Computed values

Crystal	Case	Theory	Remark	Result
HF₂⁻-induced Si–Si cleavage of SiF₃-SiH₃ in water (cluster model for Si)	3 additional explicit water molecules, 1 M etchant, associative mechanism	LC-ωPBE-D3(BJ)/SMD//B3LYP-D4	this method missed its lab check; in ωB97M-V/SMD it lies below a neighboring minimum, so is no barrier from that side	Gibbs free energy change at 25 °C from the separated reactants to transition state 1 (Si-F bond-forming step) 21.1 kJ/mol
cleavage of the Sn–O bond by aqueous F⁻ in the Sn(OH)₃-OSn(OH)₃ cluster model of SnO₂	no further explicit waters, etchant at 1 mol/L, a path on which the metal first binds the new group	ωB97M-V/SMD//B3LYP-D4	this method missed its lab check; in ωB97M-V/SMD it lies below a neighboring minimum, so is no barrier from that side; includes the metal's uptake of water; the metal may hold too few waters; with so few waters the separated reactants lie too high, so the etchant seems too reactive; forms with a further bridge, which can be much lower, were left out	Gibbs free energy change at 25 °C from the separated reactants to transition state 1 (Sn-F bond-forming step) -48.3 kJ/mol
the aqueous oxidation of the Si-Si bond of Si(AsH2)(SiH3)(OH)-SiH3 (a cluster model of silicon with arsenic) by H2O2	3 further explicit waters, etchant at 1 mol/L, multistep oxidation	LC-ωPBE-D3(BJ)/SMD//B3LYP-D4	this method missed its lab check; in ωB97M-V/SMD it lies below a neighboring minimum, so is no barrier from that side	free energy of TS1 (Si–O formation with H transfer) relative to the isolated reactants at 25 °C 71.2 kJ/mol
Si-C bond-breaking step in wet etching of low-k SiCOH (modeled by the SiF₃-CH₃ cluster) by aqueous OH⁻	4 additional explicit water molecules, 1 M etchant, associative mechanism	PBE0-D3(BJ)/SMD//B3LYP-D4	this method missed its lab check; in ωB97M-V/SMD it lies below a neighboring minimum, so is no barrier from that side	free energy of TS1 (Si–O formation with H transfer) relative to the isolated reactants at 25 °C 35.9 kJ/mol
the aqueous cleavage of the Si-O bond of SiF3-OSiH3 (a cluster model of SiO2) by H3PO4	3 further explicit waters, etchant at 1 mol/L, associative path	ωB97M-V/C-PCM//B3LYP-D4	this method missed its lab check; in ωB97M-V/SMD it lies below a neighboring minimum, so is no barrier from that side	Gibbs free energy change at 25 °C from the separated reactants to transition state 1 (Si-O bond-forming step) 22.9 kJ/mol; free energy of the H-transfer transition state TS3 relative to the isolated reactants at 25 °C 17.5 kJ/mol
the aqueous cleavage of the Ge-O bond of GeH2(GeH3)-OH (a cluster model of germanium) by HF2⁻	3 further explicit waters, etchant at 1 mol/L, associative path	r2SCAN-D4/SMD//B3LYP-D4	this method missed its lab check; no saddle was found, so a constrained structure stands in for it	free energy of TS1 (Ge–F formation with H transfer) relative to the isolated reactants at 25 °C 55.0 kJ/mol; Gibbs free energy of TS2 (Ge–O bond cleavage) relative to the separated reactants at 25 °C 30.3 kJ/mol
the aqueous cleavage of the Ge-O bond of GeF3-OSiH3 (a cluster model of SiGe's oxide) by H2O2 (keeping its O-O bond)	3 further explicit waters, etchant at 1 mol/L, associative path	ωB97M-V/C-PCM//B3LYP-D4	this method missed its lab check; no saddle was found, so a constrained structure stands in for it	free energy of TS1 (Ge–O formation with H transfer) relative to the isolated reactants at 25 °C 40.1 kJ/mol
Si–O bond-breaking reaction of the HF₂⁻ anion with the silylated oxide or low-κ film model cluster SiF₃-OSi(CH₃)₃ in water	3 additional explicit water molecules, 1 M etchant, associative mechanism	r2SCAN-D4/SMD//B3LYP-D4	this method missed its lab check; no saddle was found, so a constrained structure stands in for it	Gibbs free energy change at 25 °C from the separated reactants to transition state 1 (Si-F bond-forming step) 27.8 kJ/mol
aqueous cleavage of the Si-O bond of Si(CH3)2-O in the ring Si(CH3)2O(SiH2O)2 (a cluster model of a low-k organosilicate) by HF	3 additional explicit water molecules, 1 M etchant, associative mechanism	ωB97M-V/C-PCM//B3LYP-D4	this method missed its lab check; in ωB97M-V/SMD it lies below a neighboring minimum, so is no barrier from that side	free energy of activation from the separated reactants to the first transition state at 25 °C (Si–F bond formation with 2 hydrogen transfers) 93.5 kJ/mol; relative Gibbs energy of TS2 at 25 °C (Si-O cleavage and 2 H transfers, separated reactants set to zero) 98.3 kJ/mol
aqueous cleavage of the Si-O bond of SiF3-OPO(OH)2 (a cluster model of phosphosilicate glass) by F⁻	3 additional explicit water molecules, 1 M etchant, associative mechanism	LC-ωPBE-D3(BJ)/SMD//B3LYP-D4	this method missed its lab check; no saddle was found, so a constrained structure stands in for it	Gibbs free energy change at 25 °C from the separated reactants to transition state 1 (Si-O bond-forming step) -21.0 kJ/mol
Ge–O bond cleavage in Ge(OH)F₂-OGe(OH)₃ (a cluster model of GeO₂) by HF in aqueous solution	3 additional explicit water molecules, 1 M etchant, associative mechanism	LC-ωPBE-D3(BJ)/SMD//B3LYP-D4	this method missed its lab check; in ωB97M-V/SMD it lies below a neighboring minimum, so is no barrier from that side	free energy of TS1 (Ge–F formation with H transfer) relative to the isolated reactants at 25 °C 21.2 kJ/mol; free energy of the H-transfer transition state TS3 relative to the isolated reactants at 25 °C -9.0 kJ/mol; relative Gibbs energy of TS4 (hydrogen transfer, 25 °C, separated reactants taken as zero) -2.8 kJ/mol
the aqueous cleavage of the Ge-Si bond of Ge(OSiH3)(SiH3)2-SiH3 (a cluster model of SiGe under its native oxide) by OH⁻	3 further explicit waters, etchant at 1 mol/L, associative path	PBE0-D3(BJ)/SMD//B3LYP-D4	this method missed its lab check; in ωB97M-V/SMD it lies below a neighboring minimum, so is no barrier from that side	free energy of TS1 (Ge–O formation with H transfer) relative to the isolated reactants at 25 °C 31.9 kJ/mol